First-principles data

tetragonal BST 50/50 (BaSrTi2O6) (No. 107) | PBE (remark: doubtful) | hole mass (harmonic mean over directions): 1.183 m_e
monoclinic Cu3In2AlO6 (No. 12), -1% uniaxial strain along [100] | optB88-vdW (remark: doubtful) | hole mass (harmonic mean over directions): 4.259 m_e